Crystal & Symmetry & Case & Method & Result \\
\hline
rhombohedral BN & - & two-dimensional (2D) nanosheet, 3 layers thick & rev-vdW-DF2 & mean distance to the nearest neighbour 1.449 Å; height between the outermost atoms 6.545 Å; mean spacing of the layers 3.272 Å \\
ilmenite-type ZnTiO3 & R-3 & (11-20) surface, 10.1 Å film & GGA-PBEsol & surface energy 1.2 J/m2 \\